TiCoP (titanium cobalt phosphide) (space group #62); PBE; formation enthalpy: -1.2 eV/atom
Cr1 Ge2 Mo1 S6, 2D form; PBE (remark: not the ground state); average nearest-neighbor distance ⟨d_NN⟩: 2.316 Å; thickness d from the bottommost to the topmost atom: 3.086 Å; unit-cell parameter a: 6.121 Å; ⟨d⟩ from the S site to its 3 NNs: 2.414 Å
Cu3 Nb1 S1 Se3 (space group #160), -1% isotropic strain within the (11-20) plane; PBE (remark: doubtful); effective mass of electrons: 1.11 m₀
Cs3Mn2FeF9 (space group P63/mmc); r2SCAN; net spin moment: 0.0 μB per atom